Simulation summary

Calculations on a neutral Y antisite on the Au site (YAu) in tetragonal Au2RhY in I4/mmm (relative to the pure elements, supercell of 36 atoms) with r2SCAN+SOC (remark: doubtful: it includes the strain energy of another functional's geometry) yield an energy of formation of -0.20 eV. Calculations on a neutral V-on-In antisite (site 2 of 2) in VIn2AlO6 in R3 (40-atom cell, from the pure elements) with r2SCAN+rVV10 (remark: doubtful: it includes the strain energy of another functional's geometry) yield an energy of formation of -1.70 eV.